Calculated properties

crystal	space group	case	theory	calculated electronic band gap [eV]
Ag2Cu7 (110) surface	Immm, No. 71	film 4.2 angstroms in thickness	DFT-r2SCAN	0.00